Simulation summary

Au5CuBi4, (110) film, roughly 12 angstroms thick by HSE06 => computed E_g 0.00 eV
monoclinic Mg3Cd2HgTe6 in Cm, no. 8, neutral Te-site vacancy (site 6 of 6), 36-atom host supercell, chemical potentials taken from the elemental phases by LAK (remark: doubtful: it includes the strain energy of another functional's geometry) => defect formation enthalpy ΔH_f 3.18 eV
rhombohedral TiNb2Ru4Al in R-3m, no. 166, substitutional Pb impurity at the Al site, 1 of 4 replaced by PET-OMAD-S (machine-learned potential) => substitution energy E_sub 3.05 eV
rhombohedral Cd2Hg2STe3(11-20) slab in R3m, no. 160, thickness t = 11.2 Å by HSE06 => computed E_g 1.33 eV